GaAlSb2 (I-42d); HSE06+D3; theoretical direct gap Eg^dir 1.63 eV; crystal density 5.07 g cm⁻³
rhombohedral Sc3InS6 (R3, no. 146); hybrid DFT (HSE06); theoretical direct gap Eg^dir 2.83 eV; theoretical band gap in the presence of spin-orbit coupling 2.37 eV